{"formula": "Ru3MnTi4", "sg": "P4/mmm", "case": "(112) face", "xc": "DFT-r2SCAN", "surface energy [J/m²]": 2.78}
{"formula": "Zr6As2O", "sg": "C2/m", "xc": "DFT-r2SCAN", "volume [Å³ per atom]": 18.5}
{"formula": "Ga3K2", "sg": "I4/mmm", "xc": "r²SCAN+rVV10", "bulk modulus [GPa]": 28}
{"formula": "Pt5Er", "sg": "P6/mmm", "xc": "DFT-r2SCAN", "volume [Å³ per atom]": 17.9}
{"formula": "CoY3O6", "sg": "R-3", "xc": "r²SCAN+rVV10", "energy of formation [eV per atom]": -3.23}
{"formula": "Al3Cu2Sr", "sg": "P6/mmm", "case": "(10-10) face", "xc": "RPBE", "adsorption energy of N by RPBE [eV]": -0.56}
{"formula": "Cu2Nd4O7", "sg": "C2/m", "case": "(201) face", "xc": "DFT-r2SCAN", "remark": "may be polar", "surface energy [J/m²]": 1.21}
{"formula": "InMoTi2", "sg": "P4/mmm", "xc": "DFT-r2SCAN", "elongation of the equilibrium shape": 1, "flatness of the equilibrium shape": 1.2, "share of the equilibrium shape on its main form of face [%]": 23, "mean surface energy of the equilibrium shape [J/m²]": 2.01, "formation energy of a 5 nm particle [eV per atom]": -0.016, "sphericity of the equilibrium shape": 0.95}
{"formula": "TiO2(B)", "sg": "C2/m", "xc": "DFT-r2SCAN", "density [g/cm³]": 3.72, "energy above competing phases [meV/atom]": -149, "cohesive energy [eV/atom]": 6.78, "measured": "density = 3.73 g/cm³ (TiO2(B), monoclinic); TiO2 (phase not stated): cohesive energy = 6.609 eV per atom (enthalpy of atomisation at 298.15 K)"}
{"formula": "AlSbO4", "sg": "Cmmm", "xc": "DFT-HSE06", "complexity factor of the electrons in HSE06": 1, "electron mass in HSE06, in the lightest direction [mₑ]": 0.28, "electron mass in HSE06, in the heaviest direction [mₑ]": 0.43, "assured complexity factor of the electrons in HSE06": 1, "assured density-of-states mass of the electrons in HSE06 [mₑ]": 0.32, "least vertical distance from the electrons' band to the next, near its edge, in HSE06, up to 5 eV [eV]": 3.57}
{"formula": "CuYBaTe3", "sg": "Cmcm", "xc": "r²SCAN+rVV10", "calculated band gap [eV]": 0.76}
{"formula": "CaMg4Pd2", "sg": "P42/mnm", "xc": "DFT-r2SCAN", "bulk modulus [GPa]": 56}